Computed values

Calculations on the reaction O-GaMe2* + tBuOH → O-GaMe(OtBu)* + CH4 (co-reactant's ligand exchange; following O-H* + GaMe3 → O-GaMe2* + CH4; the grafted Ga is bonded to one O and one OH of the surface) on α-cristobalite SiO2(101) with a single-silanol density of 4.9 nm⁻² (in-plane supercell area of 1.63 nm²) with rev-vdW-DF2//r2SCAN+rVV10 (remark: not checked against measurements) yield an adsorption energy before reaction (negative if bound) of -0.98 eV, a reaction energy (from the separated reactants to the separated products) of -0.68 eV, a reaction energy (from the separated reactants to the separated products, at the best site found) of -1.22 eV, a reaction energy (from the separated reactants to the adsorbed products, before desorption) of -0.90 eV and a desorption energy of the gaseous product of 0.22 eV. Calculations on the etch step F2(g) → F (on a further Si) + F (on the site's neighbour Ge and the site's own Si), with the surface's Ge-Si (the named bond) parted (the first reaction of F2 near the Si-Ge back bond of (*Ge)2(*GeF)SiF; Ge in place of three of the site's Si neighbours) on F/Si(100)-(2×1) with F-Si-Si-F dimers (simulation cell of 1.18 nm²) with RPBE//r2SCAN+rVV10 (remark: not checked against measurements) yield an adsorption energy before reaction (negative if bound) of 0.25 eV and a reaction energy (from the separated reactants to the product) of -4.95 eV.